{"compound": "amorphous In-Ga-Zn oxide (In:Ga:Zn = 3:1:2)", "system": "Ga atom (with a share of the trapped electrons; neighbours O at 1.90, 1.94 and 1.95 Å; nearest metal Zn at 2.49 Å; 1.61 Å from the defect) at an O vacancy with one H 3.6 Å away (charge -1; as H on metal; the missing O was bonded to 3 In and 1 Ga; the metals nearest to the vacant site are Zn at 1.5 Å, Ga at 1.6 Å, In at 2.5 Å, Zn at 2.8 Å and Zn at 3.5 Å)", "method": "DFT (r2SCAN)", "remark": "a learned potential made the glass; it may ionize in a larger cell; metals trap two of the electrons, and in HSE06 such forms are almost never as stable as charge +1", "excess s-electron population in the atomic sphere over that of the same atom in the absence of the defect": 0.12}
{"compound": "wurtzite aluminum nitride", "space_group": "P63mc", "system": "magnesium-vacancy pair (Mg_Al–v_Al), total magnetic moment 2 μB for q = -2 and 1 μB for q = -3", "method": "DFT (r2SCAN)", "remark": "the pair isn't bound at some charges; this method missed its lab check", "(2-/3-) triple acceptor level above the valence band [eV]": 2.39, "(2-/3-) triple acceptor level below the conduction band [eV]": 2.51}
{"compound": "hydroxyl-terminated hexagonal La2O3(0001) with a surface OH density of 10.0 nm⁻²", "system": "C atom (in C4H10Al; bonded to 2 H, C and Al; one of 2 alike) of the adsorbed product of the step O-H* + AlEt3 → O-AlEt2* + C2H6, adsorbate coverage of 0.83 per nm²", "method": "HSE06 ΔSCF on r²SCAN+rVV10 geometries", "remark": "not checked against measurements; one of several forms of this termination; the surface is metastable, as it has a lower form; the product may have lower forms; a little less sure, as it converged slowly", "C 1s binding energy minus that of C with bonds to 2 H, C and Al in triethylaluminium vapour [eV]": -1.94}
{"compound": "a-InGaZnO4 (cooling rate 270 K/ps)", "system": "O atom (bonded to 3 In; 3.19 Å from the defect) at an O vacancy with one H 4.0 Å away (charge -1; as H on metal; the missing O was bonded to 2 In and 1 Ga; the metals nearest to the vacant site are Zn at 1.7 Å, In at 2.0 Å, In at 2.5 Å, Zn at 3.0 Å and Ga at 3.5 Å)", "method": "DFT (r2SCAN)", "remark": "not checked against measurements; a learned potential made the glass; it may ionize in a larger cell; metals trap two of the electrons, and in HSE06 such forms are almost never as stable as charge +1; without the cell's charged background, about 0.2 eV higher per unit of positive charge; with the core hole its sign may differ", "initial-state oxygen 1s core-electron binding energy minus its mean value in the film without defects [eV]": -0.68, "initial-state contribution to the O 1s binding energy shift, referenced to the same atom with no defect present [eV]": -0.11}
{"compound": "Zn/Mo co-substituted ZrO2 (monoclinic, P21/c) with cation fractions of 6.25% and 6.25%, respectively", "system": "no applied stress, one SQS realization with cell contents Zr28Zn2Mo2O64", "method": "r²SCAN+rVV10", "⟨Z*⟩ of Zn [e]": 2.58, "⟨Z*⟩ of Zr [e]": 5.36, "⟨Z*⟩ of Mo [e]": 6.59, "⟨Z*⟩ of O [e]": -2.63}
{"compound": "equilibrium [Cd(C2H4NO2)(H2O)4]⁺ + H2O ⇌ [Cd(C2H4NO2)(OH)(H2O)4] + H⁺ in aqueous solution", "system": "ligand, in any protonation state: glycinate", "method": "r²SCAN-D4/SMD//B3LYP-D4 with no outer waters and a literature proton hydration energy", "remark": "the same calculation in ωB97M-V/SMD missed its lab check; the method's mean absolute error on like measurements is 4.0 log units", "dissociation constant (pKa, 25 °C)": 14.8}
{"compound": "monoclinic HfO2", "space_group": "P21/c", "system": "W on Hf's site next to a vacancy of O, charge -1, spin 3/2, on the O site with 3 Hf at a mean 2.08 Å, about C1 symmetry, nucleus: O with 1 W at 2.02 Å and 2 Hf at 2.02 to 2.09 Å, 2.02 Å from the atom with the most spin", "method": "DD-PBE0 on HSE06 geometries", "a_iso(¹⁷O) [MHz]": 1.32, "uniaxial hyperfine constant b of the oxygen-17 nucleus (A∥ = a + 2b) [MHz]": 1.95, "¹⁷O quadrupole coupling constant [MHz]": -1.86, "atomic spin population (Voronoi partitioning) [electrons]": 0.120}
{"compound": "diamond-cubic Ge", "space_group": "Fd-3m", "system": "C on Ge's site next to N on Ge's site, at the measured lattice, charge 0, spin 1/2, about C3v symmetry, nucleus: Ge with 4 Ge at 2.44 to 2.45 Å, 6.4 Å from the atom with the most spin, mean of 3 alike", "method": "PBEsol on HSE06 geometries", "remark": "the isotropic part lacks core polarization", "isotropic hyperfine coupling A_iso of the ⁷³Ge nucleus [MHz]": -1.31, "b(⁷³Ge) (hyperfine tensor with A∥ = a + 2b) [MHz]": -0.68}
{"compound": "one H sitting in an O vacancy of amorphous Sn-Zn oxide having Sn:Zn = 1:1", "method": "HSE06 (relaxed in HSE06)", "remark": "a learned potential made the glass; not checked against measurements; leaves out levels buried in the valence band; some of its traps are shallow in r2SCAN, and may ionise in a larger cell", "σ_sites of the occupied KS defect level, charge -1 [eV]": 0.42}
{"compound": "bare monoclinic ZrO2(-111)", "system": "surface Zr atom (bonded to 6 O, and to N of the adsorbate; 0.8 Å below the adsorbate-free surface's top heavy atom; one of 2 alike) beside intact adsorbed Ta(NMe2)5, coverage 0.75 per nm²", "method": "PBEsol ΔSCF on r²SCAN+rVV10 geometries", "remark": "its lab check passed, but had no case like this; partly dissociated, with a bond stretched by over 18%; less sure for a transition metal in a compound", "ΔBE(Zr 3d5/2) vs. the substrate peak [eV]": -0.17}
{"compound": "reactant complex of the gas-phase ligand exchange Ru(MeCp)2 + Al(CH3)3 → Ru(MeCp)(CH3) + Al(MeCp)(CH3)2", "system": "2S+1 = 1", "method": "ωB97X-D3(BJ)", "d(Al–C) for the bond formed by the reaction [Å]": 2.95, "Mayer bond index of the Al-C bond that the reaction creates": 0.05}
{"compound": "reaction Ti(CH3CH(CH3)O)4(g) + 3 [Al(CH3)2Cl]2(g) → Al3Ti(s) + 3 Al(CH3)Cl2(g) + 4 CH3CHCH2(g) + 5/3 CH3CCH(g) + 4 CO(g) + 73/6 H2(g)", "method": "ωB97M-V with measured sublimation enthalpies and rev-vdW-DF2's formation energy of the solid", "remark": "this method missed its lab check", "enthalpy change of the reaction at 298 K [eV]": 20.22}
{"compound": "NH2/NH-terminated β-Si3N4(10-10) (4.5 NH2/nm², 4.5 NH/nm²)", "system": "etch step (*N)SiF3 + HCl(g) → *NH + SiClF3(g) (HCl breaking the last Si-N back bond; once the site has reacted with 2 HF; the site also has a dative bond to *NH2), 1.32 nm² surface cell", "method": "r²SCAN+rVV10", "Δμ⊥ per cell (outward positive, post-step minus pre-step surface, any gas product gone) [e Å]": 0.27}
{"compound": "amorphous In-Ga mixed oxide with a molar In-to-Ga ratio of 1:2", "system": "Ga atom (bonded to 4 O at 1.80 to 1.94 Å) (the lower in coupling of 2 such), non-defective cell, melt-quench realization 3", "method": "DFT (r2SCAN)", "remark": "such values missed their lab check; a learned potential made the glass", "⁷¹Ga quadrupole coupling constant (C_Q) [MHz]": 22.1, "EFG asymmetry parameter η": 0.54}
{"compound": "amorphous In-Ga mixed oxide with a molar In-to-Ga ratio of 1:5", "system": "O atom (bonded to 1 In and 2 Ga; to 3 Ga without the defect; 2.73 Å from the defect) at an O vacancy holding one H (charge +1; as H on metal; the missing O was bonded to 1 In and 2 Ga; nearest metals Ga at 1.8 Å, In at 2.3 Å, Ga at 3.0 Å, Ga at 3.6 Å and Ga at 3.7 Å)", "method": "LAK on r²SCAN geometries", "remark": "such values missed their lab check; a learned potential made the glass; includes a lasting rearrangement of the glass; the sign means little, as η is near 1", "¹⁷O QCC (C_Q) [MHz]": 5.34}
{"compound": "the product complex of the gas-phase ligand exchange Si(CH3)(OCH3)3 + Al(CH3)3 → Si(CH3)2(OCH3)2 + Al(CH3O)(CH3)2", "system": "singlet", "method": "ωB97X-D3(BJ)", "S − S(separated reactants) at 298 K and 1 bar [J/(mol K)]": -194.4, "additional inter-reactant O–Al bond distance [Å]": 1.95, "Mayer bond order of the extra oxygen–aluminum bond connecting the two reactant fragments": 0.46, "Hirshfeld charge of the first reactant fragment [e]": 0.05}
{"compound": "cubic InAl3P4 (indium aluminum phosphide)", "space_group": "P-43m", "system": "tungsten interstitial (W_i), ordered alloy, chemical potentials referenced to the elemental phases", "method": "r²SCAN with HSE06 band edges", "remark": "a lower state may be missing; not checked against measurements", "formation energy (EF = Eg/2) [eV]": 4.36, "most stable charge state with the Fermi level at midgap [e]": 1}
{"compound": "α-cristobalite SiO2(101) with 4.9 single silanols per nm²", "system": "band of the O-H stretch of OH bonded to Hf (the 3rd highest in wavenumber of 3 such; one mode per cell) at the reacting site after the step O-HfCl(OH)2* + H2O → O-Hf(OH)3* + HCl (earlier: HfCl4 binds at O-H and loses Cl as HCl, then H2O replaces the grafted group's Cl with OH, releasing HCl (twice)), 1.6 nm² cell", "method": "DFT (PBEsol)", "remark": "the product may have lower forms", "⟨d⟩ of the stretching bonds [Å]": 0.973}
{"compound": "pristine MgO (100) facet", "system": "surface Mg atom (bonded to 5 O, and to Cl of the adsorbate; 0.1 Å above the adsorbate-free surface's top heavy atom) beside the adsorbed product of the step TiCl4 → TiCl3* + Cl*, adsorbate coverage of 0.71 per nm²", "method": "PBEsol ΔSCF on r²SCAN+rVV10 geometries", "remark": "its lab check passed, but had no case like this; the product may have lower forms", "ΔBE(Mg 2p3/2) vs. the substrate peak [eV]": 0.77}
{"compound": "(100) silicon with a 2×1 dimer reconstruction and every dimer atom singly H-terminated", "system": "etch step (*Si)2(*SiH)Si(OH) + H2O2(g) → (*Si)(*SiH)Si(OH)2 + *Si(OH) (H2O2 breaking the Si-Si back bond), 1.18 nm² surface cell", "method": "rev-vdW-DF2//r²SCAN+rVV10", "remark": "not checked against measurements", "reactant adsorption energy (negative if bound) [eV]": -0.46, "energy of the product state with respect to the non-interacting reactants [eV]": -4.07}
{"compound": "Al2O3(1-102) (α phase, clean surface)", "system": "ordered monolayer of the sulfonic acid C10H5F17O3S (R-SO3H → RSO3* + H*, R = 1H,1H,2H,2H-perfluorodecyl, H* on a surface anion), 3-molecule cell, 3.08 molecules/nm²", "method": "rev-vdW-DF2", "number of gauche defects in the chains [per cell]": 0, "average number of bonds between adsorbate and surface, Nb [per molecule]": 2, "mean O_ads–Al_surf bond length [Å]": 1.91}
{"compound": "IrSi", "space_group": "Pnma", "system": "interstitial Mg", "method": "DFT (r2SCAN)", "remark": "not checked against measurements; it pushes an atom of Ir off its site", "Mg defect formation energy (reference: elemental bulk Mg) [eV]": 1.59}
{"compound": "reaction Al(C2H5)(dmap)* → Al(dmap)* + C2H5* on Al/Cu-terminated θ-CuAl2(101)", "system": "dmap: 1-dimethylamino-2-propoxide", "method": "RPBE//rev-vdW-DF2", "remark": "this method puts whole depositions too far uphill", "ΔE of reaction with adsorbates at infinite separation [eV]": 0.10}
{"compound": "ZB gallium arsenide", "system": "arsenic-gallium pair (As_Ga–Ga_As), charge +1, spin 1/2, about Cs symmetry, nucleus: As with 4 Ga at 2.45 to 2.46 Å, 8.0 Å from the atom with the most spin, mean of 2 alike", "method": "hybrid DFT (HSE06)", "remark": "probably depends on the cell's size; sensitive to the k-mesh", "atomic spin population (Voronoi partitioning) [electrons]": 0.022, "l = 0 projected spin population in the atom's PAW sphere [electrons]": 0.001, "net p-electron spin within the atom's projector augmented-wave sphere [electrons]": 0.013}